Calculated properties

Mn<sub>2</sub>RuPd<sub>4</sub>Pt<sub>5</sub> (#65)
functional: r2SCAN
theoretical electronic band gap: 0.0 eV

Li<sub>2</sub>H<sub>2</sub>SeS (#26)
functional: HSE06
theoretical electronic band gap: 4.2 eV